First-principles data

Crystal & Symmetry & System & Theory & Remark & Result \\
\hline
alpha-Al2O3 & R-3c & Ge on Al's site next to Zn on Al's site & HSE & some electrons of Ge_Al–Zn_Al(-4) may be the host's own; Ge_Al–Zn_Al(-4) may not be converged; some electrons of Ge_Al(-3) may be the host's own & binding energy (E$_F$ at the CBM, positive = bound) -0.94 eV \\
baddeleyite-type hafnia & - & tungsten dopant on a hafnium site next to an oxygen self-interstitial & HSE & W_Hf–O_i(-2) is lower with its parts further apart & binding energy (W$_{\mathrm{Hf}}^{×}$ + O$_{\mathrm{i}}$′′ ⇌ (W$_{\mathrm{Hf}}$–O$_{\mathrm{i}}$)′′, positive = bound) -0.22 eV \\
α-quartz silicon dioxide & P3$_2$21, No. 154 & carbon dopant on a silicon site next to a sulfur dopant on an oxygen site & HSE & C_Si–S_O(-2) can rearrange into a lower defect; some electrons of C_Si–S_O(-2) may be the host's own; C_Si–S_O can rearrange into a lower defect; the host may rearrange around C_Si–S_O(-2); some electrons of C_Si(-2) may be the host's own; the host may rearrange around C_Si(-2) & binding energy (E$_F$ at the CBM, positive = bound) 1.63 eV \\
4H-silicon carbide & - & carbon vacancy defect next to a silicon vacancy defect & r²SCAN & v_Si can rearrange into a lower defect & binding energy (Vac$_{\mathrm{C}}^{••}$ + Vac$_{\mathrm{Si}}$′ ⇌ (Vac$_{\mathrm{C}}$–Vac$_{\mathrm{Si}}$)$^{•}$, positive = bound) 3.15 eV; binding energy (Vac$_{\mathrm{C}}^{•}$ + Vac$_{\mathrm{Si}}$′ ⇌ (Vac$_{\mathrm{C}}$–Vac$_{\mathrm{Si}}$)$^{×}$, positive = bound) 3.73 eV; binding energy (Vac$_{\mathrm{C}}^{×}$ + Vac$_{\mathrm{Si}}$′ ⇌ (Vac$_{\mathrm{C}}$–Vac$_{\mathrm{Si}}$)′, positive = bound) 3.57 eV; binding energy (Vac$_{\mathrm{C}}^{×}$ + Vac$_{\mathrm{Si}}$′′ ⇌ (Vac$_{\mathrm{C}}$–Vac$_{\mathrm{Si}}$)′′, positive = bound) 3.62 eV; binding energy (Vac$_{\mathrm{C}}^{×}$ + Vac$_{\mathrm{Si}}$′′′ ⇌ (Vac$_{\mathrm{C}}$–Vac$_{\mathrm{Si}}$)′′′, positive = bound) 3.31 eV \\
ordered Hf$_{0.5}$Zr$_{0.5}$O$_2$ & Pc, No. 7 & aluminum dopant on a hafnium site next to a tantalum dopant on a hafnium site, ordered alloy phase & PBE0 & the host may rearrange around Al_Hf–Ta_Hf(+2); the host may rearrange around Al_Hf(+1) & binding energy (Al$_{\mathrm{Hf}}^{•}$ + Ta$_{\mathrm{Hf}}^{•}$ ⇌ (Al$_{\mathrm{Hf}}$–Ta$_{\mathrm{Hf}}$)$^{••}$, positive = bound) 0.14 eV \\
monoclinic zirconium dioxide & - & hafnium dopant on a zirconium site next to a magnesium dopant on a zirconium site & PBE0 & the host may rearrange around Hf_Zr–Mg_Zr(+1); the host may rearrange around Mg_Zr(+1) & binding energy (Hf$_{\mathrm{Zr}}^{×}$ + Mg$_{\mathrm{Zr}}^{•}$ ⇌ (Hf$_{\mathrm{Zr}}$–Mg$_{\mathrm{Zr}}$)$^{•}$, positive = bound) 0.01 eV \\
monoclinic gallium(III) oxide & - & carbon dopant on an oxygen site next to a calcium dopant on a gallium site & r²SCAN & - & binding energy (C$_{\mathrm{O}}^{•}$ + Ca$_{\mathrm{Ga}}$′ ⇌ (C$_{\mathrm{O}}$–Ca$_{\mathrm{Ga}}$)$^{×}$, positive = bound) 0.74 eV; binding energy (C$_{\mathrm{O}}$′ + Ca$_{\mathrm{Ga}}$′ ⇌ (C$_{\mathrm{O}}$–Ca$_{\mathrm{Ga}}$)′′, positive = bound) -1.04 eV \\
alpha-gallium(III) nitride & - & indium dopant on a gallium site next to a magnesium dopant on a gallium site & HSE & a level of In_Ga–Mg_Ga(0) may be missing & binding energy (In$_{\mathrm{Ga}}^{×}$ + Mg$_{\mathrm{Ga}}^{×}$ ⇌ (In$_{\mathrm{Ga}}$–Mg$_{\mathrm{Ga}}$)$^{×}$, positive = bound) -0.03 eV \\